Calculations on Y2ScInN4 (space group C2/m) (+2% biaxial strain in the (100) plane) with PBE yield a ΔE vs. the undeformed cell of 11.82 meV per atom and an average in-plane normal stress (+ tensile, − compressive) of 6.946 GPa. Calculations on GaAlAsSb (space group P3m1) (+3.6% uniaxial strain along [1-100]) with PET-MAD-S 1.6 (machine-learned potential) yield a ΔE vs. the undeformed cell of 8.869 meV per atom and a tension-positive uniaxial stress of 3.009 GPa.